Crystal	Space group	Theory	Remark	Formation energy [eV/atom]
Sn5Ge3	P-43m	MACE-MPA-0 (machine-learned potential)	-	0.04
N2 Sc1 Y1	P3m1	GGA-PBEsol	-	-1.77
Se1 Te2 Zn3	P6_3mc	WC	doubtful: it includes the strain energy of another functional's geometry	-0.47
YScBN3	C2/m	MS2	doubtful: it includes the strain energy of another functional's geometry	-1.31